Computed values

With PBE, we obtain for the (100) InAlO3 surface (C2/m) (t_film = 12.8 Å) a mean distance to the nearest neighbour of 1.862 Å, a distance between the film's outermost nuclei of 10.61 Å and a shortest distance between two atoms of 1.764 Å.
Calculations on the (11-20) surface of 9R-ZnS (R3m) (7.7 Å film) with PBE yield a mean distance to the nearest neighbour of 2.291 Å, a distance between the film's outermost nuclei of 6.108 Å and a shortest distance between two atoms of 2.263 Å.
Calculations on the (110) surface of Ti2NbN3 (I4/mmm) (6.4 Å film) with PBEsol yield a mean distance to the nearest neighbour of 2.045 Å, a distance between the film's outermost nuclei of 4.600 Å and a shortest distance between two atoms of 1.976 Å.
Calculations on the (110) surface of TiGeSi (F222) (6.3 Å film) with PBEsol yield a mean distance to the nearest neighbour of 2.456 Å, a distance between the film's outermost nuclei of 5.938 Å and a shortest distance between two atoms of 2.406 Å.
Calculations on the (001) surface of Nb3CN2 (Immm) (14.1 Å film) with PBEsol yield a mean distance to the nearest neighbour of 2.139 Å, a distance between the film's outermost nuclei of 12.44 Å and a shortest distance between two atoms of 2.052 Å.
Calculations on the (110) surface of HfZrZn2 (P4mm) (8.7 Å film) with PBE yield a mean distance to the nearest neighbour of 2.783 Å, a distance between the film's outermost nuclei of 6.485 Å and a shortest distance between two atoms of 2.633 Å.
With PBE+D3(BJ), we obtain for a sheet of SnPtS2Se2 (P2/m) (1 layer) a mean distance to the nearest neighbour of 2.473 Å, a height between the outermost atoms of 2.903 Å, a lattice constant a of 3.687 Å and a lattice constant b of 6.371 Å.
With r²SCAN, we obtain for the (010) LuScAlN3 surface (Imm2) (t_film = 4.5 Å) a mean distance to the nearest neighbour of 2.104 Å, a distance between the film's outermost nuclei of 2.533 Å and a shortest distance between two atoms of 2.008 Å.
With PBEsol, we obtain for the (001) ordered Zr0.5Ti0.5O2 surface (C2/m) (t_film = 14.4 Å) a mean distance to the nearest neighbour of 1.925 Å, a distance between the film's outermost nuclei of 14.50 Å and a shortest distance between two atoms of 1.816 Å.
Calculations on a (10-10)-oriented slab of PtTe (approx. thickness 7 Å, S instead of the outermost Te) with PBEsol yield a mean distance to the nearest neighbour of 2.639 Å, a height between the outermost atoms of 4.877 Å and a distance from a replaced site to the nearest atom of the rest of the film of 2.620 Å.
With PBEsol, we obtain for the (100) LaSbTe surface (P4/nmm) (t_film = 4.4 Å) a mean distance to the nearest neighbour of 3.035 Å, a distance between the film's outermost nuclei of 3.746 Å and a shortest distance between two atoms of 2.933 Å.
With PBE, we obtain for the (100) surface of MnP-type NiSi (Pnma) (10.4 Å film) a mean distance to the nearest neighbour of 2.287 Å, a distance between the film's outermost nuclei of 9.444 Å and a shortest distance between two atoms of 2.247 Å.
With PBEsol, we obtain for the (001) surface of rock-salt BaSe (Fm-3m) (6.6 Å film) a mean distance to the nearest neighbour of 3.177 Å, a distance between the film's outermost nuclei of 3.201 Å and a shortest distance between two atoms of 3.177 Å.
Calculations on the (001) Ni2PAsS2 surface (P2_1) (t_film = 11.3 Å) with PBE yield a mean distance to the nearest neighbour of 2.245 Å, a distance between the film's outermost nuclei of 9.913 Å and a shortest distance between two atoms of 2.145 Å.
With PBEsol, we obtain for the (11-20) InGaNAs surface (P3m1) (t_film = 7.5 Å) a mean distance to the nearest neighbour of 2.073 Å, a distance between the film's outermost nuclei of 6.787 Å and a shortest distance between two atoms of 1.842 Å.
Calculations on the (100) CoPd surface (Pmmn) (t_film = 6.6 Å) with PBEsol yield a mean distance to the nearest neighbour of 2.427 Å, a distance between the film's outermost nuclei of 5.307 Å and a shortest distance between two atoms of 2.361 Å.
With rev-vdW-DF2, we obtain for a 2D sheet of rhombohedral boron nitride (N = 2 layers) a mean distance to the nearest neighbour of 1.449 Å, a height between the outermost atoms of 3.282 Å and a mean spacing of the layers of 3.281 Å.
Calculations on a sheet of TlGaSeTe (R3m) (1 layer) with PBE+D3(BJ) yield a mean distance to the nearest neighbour of 2.660 Å, a height between the outermost atoms of 5.322 Å and a lattice constant a of 4.067 Å.
With r²SCAN+D3(BJ), we obtain for a sheet of InGaS2 (P63mc) (4 layers) a mean distance to the nearest neighbour of 2.429 Å, a height between the outermost atoms of 28.94 Å and a mean spacing of the layers of 8.017 Å.
With PBEsol, we obtain for the (100) CeCuSb2 surface (P4/nmm) (t_film = 8.7 Å) a mean distance to the nearest neighbour of 2.791 Å, a distance between the film's outermost nuclei of 6.745 Å and a shortest distance between two atoms of 2.538 Å.
Calculations on the (11-20) surface of Al5P3Sb2 (R3m) (8.2 Å film) with PBE yield a mean distance to the nearest neighbour of 2.420 Å, a distance between the film's outermost nuclei of 7.361 Å and a shortest distance between two atoms of 2.334 Å.
Calculations on the (010) facet of titanium monosilicide (TiSi) (Cmmm) (t_film = 4.1 Å) with PBEsol yield a mean distance to the nearest neighbour of 2.595 Å, a distance between the film's outermost nuclei of 2.077 Å and a shortest distance between two atoms of 2.571 Å.
Calculations on a (001)-oriented slab of Fe2Ni3 (roughly 13 Å in thickness, a {110} face of the cubic parent, outermost nickel substituted with platinum) with PBE yield a mean distance to the nearest neighbour of 2.501 Å, a height between the outermost atoms of 11.64 Å and a distance from a replaced site to the nearest atom of the rest of the film of 2.581 Å.
With PBEsol, we obtain for the (11-20) wurtzite zinc monoselenide surface (t_film = 7.9 Å) a mean distance to the nearest neighbour of 2.387 Å, a distance between the film's outermost nuclei of 6.308 Å and a shortest distance between two atoms of 2.366 Å.
Calculations on the (001) Co2SbAsS2 surface (P2_1) (t_film = 17.2 Å) with PBE yield a mean distance to the nearest neighbour of 2.300 Å, a distance between the film's outermost nuclei of 15.96 Å and a shortest distance between two atoms of 2.145 Å.
With PBE, we obtain for the (100) Y2ScInN4 surface (I-4m2) (t_film = 12.0 Å) a mean distance to the nearest neighbour of 2.293 Å, a distance between the film's outermost nuclei of 9.671 Å and a shortest distance between two atoms of 2.195 Å.
With PBEsol, we obtain for the (100) YAgTe2 surface (P-42_1m) (t_film = 6.9 Å) a mean distance to the nearest neighbour of 2.799 Å, a distance between the film's outermost nuclei of 6.801 Å and a shortest distance between two atoms of 2.702 Å.
With PBEsol, we obtain for the (010) ordered Ga0.6Al0.4As surface (Cm) (t_film = 8.1 Å) a mean distance to the nearest neighbour of 2.445 Å, a distance between the film's outermost nuclei of 6.569 Å and a shortest distance between two atoms of 2.431 Å.
Calculations on a 2D sheet of titanium disulphide (TiS2) (P-3m1) (N = 2 layers) with PBE+D3(BJ) yield a mean distance to the nearest neighbour of 2.413 Å, a height between the outermost atoms of 8.460 Å and a mean spacing of the layers of 5.586 Å.
Calculations on the (11-20) facet of strontium digermanide (SrGe2) (P-3m1) (t_film = 4.1 Å) with r²SCAN yield a mean distance to the nearest neighbour of 2.727 Å, a distance between the film's outermost nuclei of 2.061 Å and a shortest distance between two atoms of 2.443 Å.
Calculations on the (001) monoclinic zirconium(IV) oxide surface (P2_1/c) (t_film = 8.0 Å) with PBE yield a mean distance to the nearest neighbour of 2.005 Å, a distance between the film's outermost nuclei of 7.302 Å and a shortest distance between two atoms of 1.977 Å.
With PBEsol, we obtain for the (100) PtNiSi2 surface (Pmn2_1) (t_film = 3.5 Å) a mean distance to the nearest neighbour of 2.241 Å, a distance between the film's outermost nuclei of 1.804 Å and a shortest distance between two atoms of 2.197 Å.